Formula & Symmetry & Method & Volume [Å³ per atom] \\
\hline
Pd$_{2}$GaSb & Pmn2$_{1}$ & DFT (PBE) & 18.7 \\
Ag$_{2}$AlGaTe$_{4}$ & I-4 & DFT (PBEsol) & 30.1 \\
In$_{6}$MoO$_{12}$ & R-3 & SCAN & 12.3 \\
Pb2OS & R-3m & DFT (LDA) & 20.4 \\